{"formula": "silver metaborate", "sg": "C2/c", "xc": "r2SCAN-L", "conduction-band effective mass [m_0]": 0.66}
{"formula": "CsGeTaS5(010) surface", "sg": "P-1", "case": "13.2 Å film", "xc": "r2SCAN+D3(BJ)-ATM+SOC", "remark": "doubtful: it includes the strain energy of another functional's geometry", "surface energy per unit area [J/m2]": 0.32}
{"formula": "In5NP4", "sg": "R3m", "case": "(11-20) surface, 4.0 Å film", "xc": "GGA-PBEsol", "electron affinity χ [eV]": 3.80}
{"formula": "YRuRhSn", "sg": "F-43m", "xc": "GGA-PBEsol", "B0 [GPa]": 162}